First-principles data

At the TM level, Nb2W2CN (I-4m2) shows a density of states within about 0.2 eV of the Fermi energy of 0.395 states/eV per atom.